First-principles data

Task: estimate the r2SCAN+rVV10 result for CsF(100) deposited on cubic CsPbBr3(100).
Answer: work of separation per unit area 0.382 J/m2, shortest film–substrate distance 2.54 angstrom and interface dipole Δ -2.30 eV

Q: What does r2SCAN+rVV10 with HSE06 band edges give for a tetragonal YSi2(001)/ZrGeTe4(010) stack (remark: this method failed a lab check: a barrier's change between two metals on one substrate)?
A: The electron Schottky barrier is 0.574 eV and the hole Schottky barrier is 0.0646 eV.

Task: estimate the r2SCAN meta-GGA result for Zr6CuO (P-1).
Answer: first-stage gravimetric Mg uptake capacity 7.8 %

Q: What does r2SCAN+rVV10 give for NaMgAs(101) deposited on monoclinic Ga2O3(100)?
A: The work of separation per unit area is 0.733 J/m2, the shortest film–substrate distance is 2.05 angstrom and the interface dipole Δ is -1.03 eV.

Task: estimate the r2SCAN+rVV10 result for R-3m GeSb2Te4(0001) on I-42m Zr3GeO8(001).
Answer: work of separation per unit area 0.342 J/m2, shortest film–substrate distance 3.25 angstrom and interface dipole Δ -0.200 eV

Q: What does r2SCAN with HSE06 band edges give for the LuSi–Ge(111) interface?
A: The electron Schottky barrier is 0.455 eV and the hole Schottky barrier is 0.198 eV.

Q: What does r2SCAN+rVV10 with HSE06 band edges give for 1L-WTeSe/1L-WSe2?
A: The conduction-band offset (top layer minus the bottom layer) is -0.371 eV.

Q: What does r2SCAN meta-GGA give for Zr3Cu on top of a-ZrO2 (remark: a learned potential made the glass)?
A: The vacuum work function of the separated metal slab is 3.49 eV and the work per unit area to separate the interface without relaxation is 3.79 J/m2.

Task: estimate the r2SCAN+rVV10 with HSE06 band edges result for an α-W(110)/BiF3(101) stack (remark: this method failed a lab check: a barrier's change between two metals on one substrate).
Answer: hole Schottky barrier 4.09 eV

Q: What does r2SCAN+rVV10 give for CoGa(110) deposited on La2Si2O7(011)?
A: The shortest film–substrate distance is 1.96 angstrom and the interface dipole Δ is 2.17 eV.

Task: estimate the r2SCAN+rVV10 result for ScOBr on Mo0.25W0.75Se2.
Answer: binding energy per unit area 12.3 meV/Å², vertical distance between the layers 3.55 angstrom and interface dipole Δ -0.0892 eV

Q: What does r2SCAN+rVV10 give for Nb(110) deposited on GaF3(10-14)?
A: The shortest film–substrate distance is 2.10 angstrom and the interface dipole Δ is -2.83 eV.